Calculated properties

We ran evGW@r2SCAN on Ba3ZnSe4 (#167) and found that its calculated Eg is 3.13 eV.
When C4Cl6 (#12) (at 1.5 gigapascals) is calculated with HSE06+D3, the calculated Eg is 5.47 eV.
When C10H16N2O2 (#2) (at 1.5 gigapascals) is calculated with GW (G0W0@PBEsol), the calculated Eg is 5.05 eV.
We ran TASK on ordered Cd0.8Zn0.2S (#160) and found that its calculated Eg is 2.68 eV.
We ran HSE06 hybrid DFT on ZrVS3Se (Pm) (remark: doubtful) and found that its calculated Eg is 0.23 eV.
When KTlZn2As2 (#164) is calculated with HSE06 hybrid DFT, the calculated Eg is 1.20 eV.
We ran HSE06 hybrid DFT on β-SnS (Cmcm) (+1.6% uniaxial strain along [010]) and found that its calculated Eg is 0.56 eV. When unstrained SnS (Pnma) is measured, the band gap is 1.08 eV (300 K, optical absorption).
We ran DFT (PBEsol) on Mg2CdHgTe4 (I-4) and found that its calculated Eg is 1.10 eV.